LDA gives AgCuHgPbSe4 (space group I-4) a mean density of states in a window of roughly ±0.2 eV centred on EF of 0.271 states/eV per atom.

r²SCAN gives CoNi3Cu2Sn2 (space group Fmmm) (at 1.5 GPa) a mean density of states in a window of roughly ±0.2 eV centred on EF of 0.415 states/eV per atom.

r²SCAN gives Ge3C (space group R3m) (-2.25% uniaxial strain along [11-20], other dimensions held) (remark: doubtful: the average over energy may be far from the value at the Fermi level itself, and can even change the other way) a mean density of states in a window of roughly ±0.2 eV centred on EF of 0.123 states/eV per atom.

HSE06 gives CaZnSi (space group P4/nmm) a mean density of states in a window of roughly ±0.2 eV centred on EF of 0.178 states/eV per atom.

PBEsol gives Zr3HfSi4 (space group Pm) a mean density of states in a window of roughly ±0.2 eV centred on EF of 0.249 states/eV per atom, an isotropic shear modulus μ (Hill approximation) of 100.5 GPa, a Hill-averaged Young's modulus of 247.8 GPa, a Poisson's ratio (Hill) of 0.232, a vL (polycrystal) of 6.491 km/s and a vt (polycrystal) of 3.834 km/s.

PBEsol+SOC gives MgAu2Sn (space group P4/mmm) a mean density of states in a window of roughly ±0.2 eV centred on EF of 0.337 states/eV per atom.

LAK gives AuCuIn4 (space group P4/mmm) a mean density of states in a window of roughly ±0.2 eV centred on EF of 0.309 states/eV per atom.

LDA predicts that AlHg3La (space group I4mm) (biaxially strained by -0.5% in the (001) plane) has a mean density of states in a window of roughly ±0.2 eV centred on EF of 0.395 states/eV per atom, an energy relative to the unstrained structure of 0.328 meV atom⁻¹ and an average in-plane stress (tensile positive) of -0.434 GPa.